Calculated properties

We ran r2SCAN on r2SCAN+rVV10 geometries on a surface W atom (bonded to 10 W, and to O and C of the adsorbate; level with the adsorbate-free surface's top heavy atom; one of 3 alike) beside intact adsorbed Mo(CO)6 on bare W(110) (coverage 0.88 per nm²) (remark: at best metastable, as a reacted form is lower) and found that its Bader charge on W in the ground state is 0.36 e, its q_Bader(W) with the core hole (hole charge included) is -0.21 e and its initial-state W 4f7/2 CLS range over like atoms (max − min) is 0.08 eV.